With r2SCAN, we obtain for stannite Cu2ZnGeS4 (at 300 kelvin) a κ_ph of 9.2 W/(m K), a monoisotopic lattice thermal conductivity of 9.3 W/(m K), a lattice contribution to the thermal conductivity with 100 nm grains of 3.8 W/(m K), a lattice thermal diffusivity of 4.6 mm²/s, a C_V per unit volume of 2.02 MJ/(m³ K) and an anharmonic phonon linewidth as a percentage of phonon frequency (weighted by heat capacity) of 2.4. With r2SCAN, we obtain for Si(SeO3)2 [P21/c] (at 300 kelvin) a κ_ph of 13 W/(m K), a monoisotopic lattice thermal conductivity of 13 W/(m K), a lattice contribution to the thermal conductivity with 100 nm grains of 7.7 W/(m K), a lattice thermal diffusivity of 6.1 mm²/s, a C_V per unit volume of 2.14 MJ/(m³ K) and an anharmonic phonon linewidth as a percentage of phonon frequency (weighted by heat capacity) of 1.1. Calculations on MgGeTeO6 [P-31c] (at 600 kelvin) with r2SCAN yield a κ_ph of 5.6 W/(m K), a monoisotopic lattice thermal conductivity of 5.6 W/(m K), a lattice contribution to the thermal conductivity with 100 nm grains of 4.5 W/(m K), a lattice thermal diffusivity of 1.6 mm²/s, a C_V per unit volume of 3.46 MJ/(m³ K) and an anharmonic phonon linewidth as a percentage of phonon frequency (weighted by heat capacity) of 2.7. Calculations on rock salt BaTe [Fm-3m] (at 600 kelvin) with r2SCAN+rVV10 yield a κ_ph of 4.1 W/(m K), a monoisotopic lattice thermal conductivity of 4.1 W/(m K), a lattice contribution to the thermal conductivity with 100 nm grains of 3.2 W/(m K), a lattice thermal diffusivity of 4.3 mm²/s, a C_V per unit volume of 0.96 MJ/(m³ K) and an anharmonic phonon linewidth as a percentage of phonon frequency (weighted by heat capacity) of 2.4.